Ca2VO3 in Immm by HLE16 -> magnetic moment 0.00 μ_B/atom
Li2InBiTe4 (lithium indium bismuth telluride) in P2/m, #10 by HISS+SOC -> calculated minimum direct band gap 0.683 eV
BeCdGe2Bi4 in I-4, #82 by r2SCAN -> formation enthalpy 0.20 eV per atom
CdHgSTe in Pmm2, #25 by r2SCAN (remark: without LO-TO splitting) -> top zone-centre optical mode 236 cm^-1